First-principles data

zirconium oxide (Zr₆O₁₁) (space group Pmm2, #25), Nᵢ center
functional: the study of a defect (r²SCAN, against HSE06's band edges)
interstitial's formation energy in mid-gap, from its element: -4.08 eV

ordered Hg₀.₅Cd₀.₅Se₀.₅S₀.₅ (space group R3m, #160), Coᵢ center
functional: the study of a defect (r²SCAN, against HSE06's band edges)
interstitial's formation energy in mid-gap, from its element: 0.10 eV

beta-magnesium molybdate, Beᵢ center
functional: the study of a defect (r²SCAN, against HSE06's band edges)
interstitial's formation energy in mid-gap, from its element: -2.49 eV

LiNbO3-type ZnSnO3 (space group R3c), interstitial Mn
functional: the study of a defect (r²SCAN, against HSE06's band edges)
interstitial's formation energy in mid-gap, from its element: -2.35 eV

Ir3Si5 (space group P21/c), interstitial Mn
functional: the study of a defect (r²SCAN, against HSE06's band edges)
interstitial's formation energy in mid-gap, from its element: 0.88 eV